Computed values

Task: estimate the SevenNet-0 (machine-learned potential) result for rhombohedral AgHF$_2$ (R$\bar{3}$m).
Answer: wavenumber of the lowest-lying optical phonon at the Brillouin zone centre (negative if imaginary) 105.1 cm^-1

Task: estimate the DFT-PBEsol result for monoclinic SnTi$_2$Pb$_3$O$_9$ (Pm) (+2% biaxial strain in the (001) plane, other dimensions held).
Answer: computed energy gap 2.2 eV

Task: estimate the DFT-r2SCAN result for tetragonal Ti$_2$PbSrO$_6$ (P4mm) (remark: without LO-TO splitting).
Answer: highest phonon wavenumber at q = 0 (without LO–TO splitting) 776 cm^-1

Q: What does WC give for monoclinic Ni$_2$CoHfSi$_4$ (Pm) (remark: doubtful: it includes the strain energy of another functional's geometry)?
A: The enthalpy of formation is -0.5 eV/atom.

Task: estimate the DFT-HSE06 result for orthorhombic ZnCdGe$_4$O$_{10}$ (Amm2) (-2.4% biaxial strain in the (001) plane, other dimensions held).
Answer: computed E$_g$ (direct) 3.471 eV

Task: estimate the DFT-PBEsol result for tetragonal Sn$_2$Ba$_3$ (P4$_3$2$_1$2).
Answer: computed E$_g$ (direct) 0.562 eV

Task: estimate the SevenNet-l3i5 (machine-learned potential) result for 21R-SiC (+4.5% uniaxial strain along [1-100], other dimensions held).
Answer: E$_{strain}$ 24.80 meV/atom and uniaxial stress (tension positive) 16.61 GPa

Task: estimate the PBE+D3(BJ) result for trigonal In$_4$Se$_3$S (P3m1).
Answer: reciprocal of the direction-averaged inverse hole effective mass 0.136 m_e